Simulation summary

Pt3MgO6 (Cmmm) by GGA-PBEsol (remark: without LO-TO splitting) → top zone-centre optical mode 727 cm^-1